{"formula": "amorphous SiO2 with 4.1 OH per 100 Å² of surface", "case": "reaction O-H* + Ru(tmm)(CO)3 → O-Ru(CO)3(tmm·H)* (Ru(tmm)(CO)3 = tricarbonyl(trimethylenemethane)ruthenium) at a full inhibitor layer of CF3COOH (bound by CF3COOH + OH* → C2O2F3* + H2O; 3.4 per nm²), less one molecule per cell,, surface cell area 1.45 nm², p = 10 Pa", "xc": "transition-state theory on optB88-vdW//r2SCAN+rVV10", "remark": "not checked against measurements; from a constrained structure, not a true saddle; one patch of a glass that a learned potential made; the slab has a lower form; with estimated vibrations", "activation energy of the reaction from the adsorbed state, from the local Arrhenius slope at 250 °C [eV]": 1.13, "log10 of the rate constant from the adsorbed state in s⁻¹ at 250 °C": 1.1, "lg(k_rev/s⁻¹), T = 250 °C": 4.8, "lg(rf / s⁻¹) per site, reverse reaction excluded, T = 250 °C": -5.7}
{"formula": "a-Si3N4 slab terminated by NH2 (4.3 nm⁻²) and NH (4.3 nm⁻²)", "case": "reaction N-H* + Ru(EtCp)(dmpd) → N-Ru(dmpd)* + EtCpH (Ru(EtCp)(dmpd) = (2,4-dimethylpentadienyl)(ethylcyclopentadienyl)ruthenium) at a full inhibitor layer of acetic acid (bound by AcOH + NH2* → C2H3O2* + NH3; 4.3 per nm²), less one molecule per cell,, surface cell area 1.16 nm², p = 10 Pa", "xc": "transition-state theory on HSE06-D3(BJ)//r2SCAN+rVV10", "remark": "not checked against measurements; a spectator ligand has slipped on or left its metal; its edge-sharing tetrahedra may be unusually reactive; one patch of a glass that a learned potential made; the slab has a lower form; with estimated vibrations", "activation energy of the reaction from the adsorbed state, from the local Arrhenius slope at 250 °C [eV]": 3.18, "log10 of the rate constant from the adsorbed state in s⁻¹ at 250 °C": -18.2, "lg(k_rev/s⁻¹), T = 250 °C": 10.3, "log10 of the fraction of impinging molecules that react at 250 °C": -27.9}